Within HSE, Ca2HgZnSe4 (space group I-42m, tetragonal) is found to have a calculated minimum direct band gap of 2.11 eV.
scheelite HfGeO4 was studied in DD-RSH-CAM with spin-orbit coupling, where its calculated difference between the lowest direct and fundamental band gaps (E_dir − E_g) in DD-RSH-CAM equals 0.05 eV.